Q: What does DFT-r2SCAN give for ordered YGa<sub>0.5</sub>Al<sub>0.5</sub>O<sub>3</sub> (P2<sub>1</sub>/c, no. 14)?
A: The mass density is 5.81 g cm⁻³, the formation energy with respect to competing phases is 23 meV per atom and the cohesive energy (E<sub>coh</sub>) is 6.49 eV atom⁻¹.

Task: estimate the DFT-r2SCAN result for Co<sub>9</sub>Ga<sub>8</sub>Sb<sub>2</sub> (P-1, no. 2).
Answer: rigidity modulus 71 GPa and E-modulus 186 GPa

Q: What does DFT-r2SCAN give for Ra<sub>6</sub>Pt<sub>2</sub>Se (C2/m, no. 12)?
A: The rigidity modulus is 6 GPa and the E-modulus is 15 GPa.

Task: estimate the DFT-r2SCAN result for Ca<sub>2</sub>Zn<sub>2</sub>ThSi<sub>3</sub>O<sub>12</sub> (I4<sub>1</sub>/acd, no. 142).
Answer: K<sub>0</sub> 156 GPa